{"formula": "ZnP2 (zinc phosphide)", "sg": "P43212, no. 96", "xc": "r2SCAN", "theoretical density [g/cm3]": 4.03, "ΔE vs. competing phases [meV per atom]": 180, "cohesive energy per atom [eV/atom]": 2.90, "experiment": "ZnP2 (phase not stated): density 3.51 g/cm³"}
{"formula": "ThC4 (thorium carbide)", "sg": "C2/m, no. 12", "xc": "r2SCAN", "theoretical density [g/cm3]": 7.68, "cohesive energy per atom [eV/atom]": 7.42, "density of states at the Fermi level [per eV per atom]": 0.224}
{"formula": "Na2MgPb", "sg": "P63/mmc", "xc": "PBEsol", "theoretical density [g/cm3]": 4.07, "density of states at the Fermi level [per eV per atom]": 0.06}
{"formula": "LaIrSi (lanthanum iridium silicide)", "sg": "I41md, no. 109", "xc": "PBE", "theoretical density [g/cm3]": 9.08, "ΔE vs. competing phases [meV per atom]": 49, "cohesive energy per atom [eV/atom]": 6.31, "density of states at the Fermi level [per eV per atom]": 0.52}
{"formula": "K4HgAs2 (potassium mercury arsenide)", "sg": "R-3m, no. 166", "xc": "r²SCAN+rVV10", "theoretical density [g/cm3]": 3.23, "ΔE vs. competing phases [meV per atom]": -67, "cohesive energy per atom [eV/atom]": 2.06}
{"formula": "ThSb3 (thorium antimonide)", "sg": "P4/nmm, no. 129", "xc": "r²SCAN+rVV10", "theoretical density [g/cm3]": 8.51, "ΔE vs. competing phases [meV per atom]": 99, "cohesive energy per atom [eV/atom]": 4.29, "density of states at the Fermi level [per eV per atom]": 0.38}
{"formula": "Tl2CdSe2 (thallium cadmium selenide)", "sg": "P-3m1, no. 164", "xc": "r²SCAN+rVV10", "theoretical density [g/cm3]": 8.03, "cohesive energy per atom [eV/atom]": 2.80, "density of states at the Fermi level [per eV per atom]": 0.034}
{"formula": "intermetallic LiMgPd", "sg": "Pnma, no. 62", "xc": "PBE", "theoretical density [g/cm3]": 4.68, "ΔE vs. competing phases [meV per atom]": 10, "cohesive energy per atom [eV/atom]": 2.76, "density of states at the Fermi level [per eV per atom]": 0.37}
{"formula": "ScNb3O6 (scandium niobium oxide)", "sg": "P6322, no. 182", "xc": "r2SCAN", "theoretical density [g/cm3]": 5.87, "ΔE vs. competing phases [meV per atom]": -42, "cohesive energy per atom [eV/atom]": 6.98}
{"formula": "BaCu2Sb2 (barium copper antimonide)", "sg": "P4/nmm, no. 129", "xc": "r²SCAN+rVV10", "theoretical density [g/cm3]": 7.27, "ΔE vs. competing phases [meV per atom]": -15, "cohesive energy per atom [eV/atom]": 3.77, "density of states at the Fermi level [per eV per atom]": 0.31}
{"formula": "Ni4IrSnP (nickel iridium tin phosphide)", "sg": "P4/mmm, no. 123", "xc": "r2SCAN", "theoretical density [g/cm3]": 10.68, "cohesive energy per atom [eV/atom]": 4.93, "density of states at the Fermi level [per eV per atom]": 0.201}
{"formula": "Ba5H2I4O2", "sg": "Cmcm, no. 63", "xc": "r²SCAN+rVV10", "theoretical density [g/cm3]": 5.11, "ΔE vs. competing phases [meV per atom]": -22, "cohesive energy per atom [eV/atom]": 4.21}
{"formula": "intermetallic YPd2Be3", "sg": "P6/mmm, no. 191", "xc": "r2SCAN", "theoretical density [g/cm3]": 6.39, "ΔE vs. competing phases [meV per atom]": 67, "density of states at the Fermi level [per eV per atom]": 0.49}
{"formula": "Sr2PtTiO6 (strontium platinum titanium oxide)", "sg": "I4/m, no. 87", "xc": "r2SCAN", "theoretical density [g/cm3]": 7.06, "ΔE vs. competing phases [meV per atom]": 0, "cohesive energy per atom [eV/atom]": 5.69}
{"formula": "ITe2", "sg": "Pbam, no. 55", "xc": "r²SCAN+D4", "theoretical density [g/cm3]": 6.10, "ΔE vs. competing phases [meV per atom]": 158, "density of states at the Fermi level [per eV per atom]": 0.57, "experiment": "ITe2 (Pnma): density 5.88 g/cm³ (single crystal, X-ray density, X-ray diffraction)"}
{"formula": "I", "sg": "Cmcm, no. 63", "xc": "r²SCAN+rVV10", "theoretical density [g/cm3]": 5.07, "cohesive energy per atom [eV/atom]": 1.47, "experiment": "I2 (Cmce): cohesive energy 1.1065 eV per atom (enthalpy of atomization at 298 K, vapor pressure); I2 (orthorhombic, Cmce): density 4.93 g/cm³ (293 K)"}
{"formula": "Bi4SiTe5", "sg": "I4/m, no. 87", "xc": "r2SCAN", "theoretical density [g/cm3]": 7.78, "ΔE vs. competing phases [meV per atom]": 283, "cohesive energy per atom [eV/atom]": 2.46, "density of states at the Fermi level [per eV per atom]": 0.74}
{"formula": "YAlC", "sg": "Cmcm", "xc": "r2SCAN", "theoretical density [g/cm3]": 3.95, "ΔE vs. competing phases [meV per atom]": 181, "density of states at the Fermi level [per eV per atom]": 0.19}
{"formula": "CsTlRe2O8 (cesium thallium rhenium oxide)", "sg": "R-3, no. 148", "xc": "r²SCAN+rVV10", "theoretical density [g/cm3]": 5.98, "ΔE vs. competing phases [meV per atom]": 47, "cohesive energy per atom [eV/atom]": 5.31}
{"formula": "intermetallic ScZr2MoAg2", "sg": "P4/mmm, no. 123", "xc": "r2SCAN", "theoretical density [g/cm3]": 7.60, "cohesive energy per atom [eV/atom]": 4.60, "density of states at the Fermi level [per eV per atom]": 0.874}
{"formula": "Ba2CuIrN2 (barium copper iridium nitride)", "sg": "P42/mnm, no. 136", "xc": "r2SCAN", "theoretical density [g/cm3]": 7.73, "cohesive energy per atom [eV/atom]": 4.60, "density of states at the Fermi level [per eV per atom]": 0.44}
{"formula": "Sr2AcN2", "sg": "P-3m1", "xc": "r²SCAN+rVV10", "theoretical density [g/cm3]": 5.45, "ΔE vs. competing phases [meV per atom]": 5, "cohesive energy per atom [eV/atom]": 4.43, "density of states at the Fermi level [per eV per atom]": 0.18}
{"formula": "RuOsBeO", "sg": "P3m1", "xc": "r2SCAN", "theoretical density [g/cm3]": 12.59, "ΔE vs. competing phases [meV per atom]": 96, "cohesive energy per atom [eV/atom]": 6.66, "density of states at the Fermi level [per eV per atom]": 0.39}
{"formula": "CaTi2N3 (calcium titanium nitride)", "sg": "Pmmn, no. 59", "xc": "r2SCAN", "theoretical density [g/cm3]": 4.20, "ΔE vs. competing phases [meV per atom]": 118, "cohesive energy per atom [eV/atom]": 5.92, "density of states at the Fermi level [per eV per atom]": 0.32}
{"formula": "intermetallic Ag3Sn", "sg": "P63/mmc, no. 194", "xc": "r2SCAN", "theoretical density [g/cm3]": 9.74, "ΔE vs. competing phases [meV per atom]": 24, "cohesive energy per atom [eV/atom]": 2.94, "density of states at the Fermi level [per eV per atom]": 0.27, "experiment": "Ag3Sn (Cu3Ti type (oP8), Pmmn): density 9.93 g/cm³"}
{"formula": "AgInSiTe4", "sg": "Cmcm", "xc": "r²SCAN+rVV10", "theoretical density [g/cm3]": 5.82, "ΔE vs. competing phases [meV per atom]": 151, "cohesive energy per atom [eV/atom]": 3.04, "density of states at the Fermi level [per eV per atom]": 0.25}
{"formula": "Ag2CuAuI4 (silver copper gold iodide)", "sg": "I-4, no. 82", "xc": "r²SCAN+rVV10", "theoretical density [g/cm3]": 6.38, "ΔE vs. competing phases [meV per atom]": 85, "cohesive energy per atom [eV/atom]": 2.63}
{"formula": "CsIn3Al2Te8 (cesium indium aluminum telluride)", "sg": "C2/m, no. 12", "xc": "r²SCAN+rVV10", "theoretical density [g/cm3]": 5.41, "cohesive energy per atom [eV/atom]": 3.17}
{"formula": "Br2Pb3Se3Sn", "sg": "P3m1, no. 156", "xc": "r²SCAN+rVV10", "theoretical density [g/cm3]": 6.88, "ΔE vs. competing phases [meV per atom]": 44, "cohesive energy per atom [eV/atom]": 3.36}
{"formula": "Li2NiGa", "sg": "F-43m", "xc": "PBEsol", "theoretical density [g/cm3]": 4.84, "density of states at the Fermi level [per eV per atom]": 0.44}
{"formula": "Ba3Lu2O5Te", "sg": "P4/mmm, no. 123", "xc": "r2SCAN", "theoretical density [g/cm3]": 7.18, "ΔE vs. competing phases [meV per atom]": -5, "cohesive energy per atom [eV/atom]": 6.03}
{"formula": "Br2IRb2Tl", "sg": "P-3m1, no. 164", "xc": "r2SCAN", "theoretical density [g/cm3]": 4.99, "ΔE vs. competing phases [meV per atom]": 42, "cohesive energy per atom [eV/atom]": 2.78}